First-principles data

crystal; system; functional; remark; result
OH-terminated amorphous Al₂O₃ (7.2 OH nm⁻²); "reaction O-H* + AlMe2(OiPr) → O-AlMe2* + iPrOH (AlMe2(OiPr) = isopropoxodimethylaluminium) at a full inhibitor layer of acetic acid (bound by AcOH + OH* → C2H3O2* + H2O; 5.4 per nm²), 1.11 nm² cell, gas at 10 Pa"; transition-state theory on optB88-vdW//r²SCAN+rVV10; "not checked against measurements; one patch of a glass that a learned potential made; the reference layer relaxed to a lower form; the slab has a lower form; with estimated vibrations"; "base-10 logarithm of the per-site net rate in s⁻¹ at 150 °C, assuming no competing reactions -18.2; base-10 logarithm of the per-site net rate in s⁻¹ at 250 °C, assuming no competing reactions -15.8; base-10 logarithm of the per-site net rate in s⁻¹ at 350 °C, assuming no competing reactions -14.2"
the reaction Al(CH3CH(CH3)O)(CH3)* → Al(CH3)* + CH3CH(CH3)O* on Al-terminated Al3Ti(110); -; optB88-vdW//rev-vdW-DF2; this method puts whole depositions too far uphill; surface reaction energy ΔE, each adsorbate in its own cell 0.41 eV
amorphous SiO2 with 4.1 OH per nm²; "reaction [C11H19O2]* + Mo(CO)6 → [C11H19O2]Mo(CO)5* + CO at a full inhibitor layer of 2,2,6,6-tetramethyl-3,5-heptanedione (enol) (bound by Hthd + OH* → C11H19O2* + H2O; 1.4 per nm²), less one molecule per cell,, 1.45 nm² cell, gas at 10 Pa"; transition-state theory on rev-vdW-DF2//r²SCAN+rVV10; "not checked against measurements; from a constrained structure, not a true saddle; one patch of a glass that a learned potential made; other bonds change too; the slab has a lower form; with estimated vibrations"; "base-10 logarithm of the per-site net rate in s⁻¹ at 150 °C, assuming no competing reactions -25.8; base-10 logarithm of the per-site net rate in s⁻¹ at 250 °C, assuming no competing reactions -21.0; base-10 logarithm of the per-site net rate in s⁻¹ at 350 °C, assuming no competing reactions -17.7"
aqueous oxidation of the Si-Si bond of SiH-Si across the dimer of a nine-atom cage cut from Si(100) and capped with H (a cluster model of silicon) by peracetic acid; 3 further explicit waters, etchant at 1 mol/L, one-step oxidation; ωB97M-V/SMD//B3LYP-D4; "this method missed its lab check; the change with temperature is unreliable"; "maximum Gibbs energy rise from the reactants or any minimum to a later transition state at 80 °C 122.2 kJ/mol; base-10 logarithm of the per-bond Eyring rate in s⁻¹ at 80 °C and an etchant concentration of 1 mol L⁻¹ -5.2"